Rb<sub>2</sub>CrH<sub>5</sub> (space group P4/mmm) by HISS (remark: not the ground state) → volume per atom 18 Å3/atom
Al<sub>2</sub>SnSe (space group I-42d), biaxially strained by +1% in the (110) plane by PET-MAD-S 1.6 (machine-learned potential) → volume per atom 27 Å3/atom
Nb<sub>2</sub>Mn<sub>3</sub>Si (space group R-3m) by LDA → density of states within about 0.2 eV of the Fermi energy 1.193 states/eV per atom, spin polarization P close to the Fermi level 44.55 %, largest local magnetic moment (spin contribution) 0.873 μB
TeS<sub>2</sub> (space group R-3m), -3% biaxial strain in (0001), no Poisson relaxation by rVV10 (remark: without LO-TO splitting) → maximum zone-center phonon frequency (no LO-TO splitting) 296 cm⁻¹
BaHfSbP (space group Cm) by HSE06 → volume per atom 28 Å3/atom
Cd5STe4 (space group Imm2) by GGA-PBEsol → computed minimum direct band gap 0.463 eV
Zn<sub>2</sub>SiO<sub>4</sub>-II by rMS-RPBEl (remark: doubtful: it includes the strain energy of another functional's geometry) → formation enthalpy -1.8 eV atom⁻¹ [measured: Zn2SiO4 (R-3): formation enthalpy -1636.7 kJ/mol (298 K)]
WMoS4 (space group P-6m2), -2% uniaxial strain along [11-20] by r²SCAN+D3(BJ) → cell length a 3.164 Å, c 12.39 Å, ρ<sub>calc</sub> 6.385 g/cm3, mean nearest-neighbor separation 2.392 Å, distance from sulfur to the closest atom in its first coordination shell 2.389 Å, maximum first-shell bond length around sulfur 2.411 Å
rutile NbO<sub>2</sub> (space group P4<sub>2</sub>/mnm), P = 2.5 GPa by GGA-PBEsol → lowest optical phonon frequency at Γ (imaginary shown as negative) 100.8 cm⁻¹
MgSnTe (space group F-43m) by r²SCAN → volume per atom 32 Å3/atom
Mg<sub>5</sub>S<sub>3</sub>SeTe (space group Imm2) by r²SCAN → volume per atom 25 Å3/atom
CdIn2GeN4 (space group I-42m) by HSE06 → electron band mass 0.11 m₀
CdZnS<sub>2</sub> (space group Cm) by r²SCAN → volume per atom 22 Å3/atom
Ga6Se5S (space group P3m1), +2.4% uniaxial strain along [1-100] by HSE06+D3(BJ) → computed minimum direct band gap 1.598 eV, strain energy 4.041 meV atom⁻¹, uniaxial stress (tension positive) 2.326 GPa
AlBNP (space group Pmc21), +1% biaxial strain in the (001) plane by HSE12s → computed electronic band gap 1.5 eV
double perovskite Ba<sub>2</sub>LuNbO<sub>6</sub> by MACE-MPA-0+D3(BJ) (machine-learned potential) → lowest optical phonon frequency at Γ (imaginary shown as negative) -44.51 cm⁻¹
Ag2MnSnS4 (space group I-42m) by r²SCAN → formation enthalpy -0.4 eV atom⁻¹
TiMoSi<sub>2</sub>C<sub>4</sub> (space group P3m1), P = 16 GPa by PET-OMat-S (machine-learned potential) (remark: without LO-TO splitting) → maximum zone-center phonon frequency (no LO-TO splitting) 844 cm⁻¹
Tl<sub>4</sub>GeBi<sub>2</sub>S (space group I-42m) by SevenNet-l3i5 (machine-learned potential) (remark: without LO-TO splitting) → maximum zone-center phonon frequency (no LO-TO splitting) 176 cm⁻¹
CdHgZnTe<sub>3</sub> (space group P3m1) by TASK → m<sub>h</sub>* (harmonic average over directions) 0.179 m₀
Mg<sub>2</sub>CaBN<sub>3</sub> (space group P6<sub>3</sub>/mmc), biaxially strained by -1.5% in the (0001) plane by r²SCAN (remark: without LO-TO splitting) → maximum zone-center phonon frequency (no LO-TO splitting) 1799 cm⁻¹
Sc<sub>3</sub>AuIn<sub>2</sub> (space group P4/mmm) by HSE06 → density of states within about 0.4 eV of the Fermi energy 0.584 states/eV per atom
Ca<sub>2</sub>SnSe<sub>2</sub>S (space group Imm2) by GGA-PBEsol → formation enthalpy -1.5 eV atom⁻¹
CaCuO<sub>2</sub> (space group P4/mmm) by r²SCAN → highest zone-center phonon frequency of the computed cell 598.7 cm⁻¹
TiTa2V3N6 (space group P3m1) by r²SCAN → density of states within about 0.4 eV of the Fermi energy 0.316 states/eV per atom
Mg<sub>5</sub>S<sub>2</sub>SeTe<sub>2</sub> (space group Cm) by PET-OMat-S (machine-learned potential) → formation enthalpy -1.1 eV atom⁻¹
ZnZrF<sub>6</sub> (space group R-3) by r²SCAN → volume per atom 16 Å3/atom
famatinite Cu3SbS4 (space group I-42m), -2% uniaxial strain along [100] by rev-vdW-DF2 → density of states within about 0.2 eV of the Fermi energy 0.193 states/eV per atom
LaTa<sub>2</sub>Ge<sub>2</sub> (space group I4/mmm) by GGA-PBEsol → elastic stiffness constant C<sub>33</sub> 226.9 GPa, elastic stiffness constant C<sub>44</sub> 98.90 GPa, directionally averaged bare plasma frequency 3.846 eV, bare in-plane plasma frequency ω<sub>p</sub>,ab 4.312 eV, Drude plasma frequency for light polarized along c 2.681 eV, direction-averaged ρλ 19.46 10⁻¹⁶ Ω m²
YNbO<sub>4</sub> (space group Cmc2<sub>1</sub>) by GGA-PBEsol → Debye temperature from elastic wave velocities 499.5 K
Sr<sub>2</sub>CuAgF<sub>8</sub> (space group Fmmm) by r²SCAN → electron band mass 2.10 m₀
PbCd3TeSSe2 (space group Cm) by PBEsol+SOC (remark: doubtful: it includes the strain energy of another functional's geometry) → formation enthalpy -0.4 eV atom⁻¹